DFT results

Compound; Space group; System; Theory; Energy of cleavage [J/m²]
monoclinic TiSn2S2Se4; C2/m, monoclinic; nanosheet, N = 2 layers; r2SCAN+D3(BJ); 0.3
monoclinic Hf3PtS4Te4; P2/m, monoclinic; nanosheet, number of layers: 1; r2SCAN+D3(BJ)-ATM; 0.2